Calculated properties

Sc5Te3 in P63/mcm, Zr substituting for Sc (5-fold site), 1 in 20
functional: r2SCAN
density of states within about 0.4 eV of the Fermi level: 0.829 states/eV per atom

Ti2AlC MAX phase in P63/mmc, Y substituting for Ti, 1 in 16
functional: optB88-vdW
density of states within about 0.4 eV of the Fermi level: 0.465 states/eV per atom

Ca3Au2Zn2Sb4 in P-3m1
functional: r2SCAN+D3(BJ)
density of states within about 0.4 eV of the Fermi level: 0.088 states/eV per atom

Ni4AgCu4Sn3 in Cm
functional: PBEsol
density of states within about 0.4 eV of the Fermi level: 0.497 states/eV per atom

Pt2GeSi in Pmc21, V_Pt (q = 0) (site 2 of 4), 32-atom cell
functional: HSE06
density of states within about 0.4 eV of the Fermi level: 0.209 states/eV per atom

GdRhSi in Pnma
functional: r2SCAN
density of states within about 0.4 eV of the Fermi level: 0.465 states/eV per atom
spin polarisation near the Fermi level: 2.03 %
largest spin moment on one atom: 6.857 μB

AuIn2Sn2Sb in R-3m, V_In (q = 0), 24-atom cell
functional: HISS
remark: doubtful
density of states within about 0.4 eV of the Fermi level: 0.397 states/eV per atom

χ-WCo3, Au_Co, 1 in 18
functional: r2SCAN
density of states within about 0.4 eV of the Fermi level: 0.611 states/eV per atom
spin polarisation near the Fermi level: -0.34 %
net spin moment of the cell: 11.15 μB
largest spin moment on one atom: 1.040 μB

FeCo3Ga4 in P4/mmm
functional: r2SCAN+rVV10
remark: doubtful
density of states within about 0.4 eV of the Fermi level: 0.475 states/eV per atom
spin polarisation near the Fermi level: -13.29 %
largest spin moment on one atom: 2.619 μB

Ca2Pt5P2 in P4/mmm, Hf substituting for Ca (16-fold site), 1 in 8
functional: r2SCAN
density of states within about 0.4 eV of the Fermi level: 0.278 states/eV per atom

Mg4ZnIn5 in P-1
functional: PBEsol
density of states within about 0.4 eV of the Fermi level: 0.391 states/eV per atom

L12 AuCu3
functional: r2SCAN+SOC
density of states within about 0.4 eV of the Fermi level: 0.285 states/eV per atom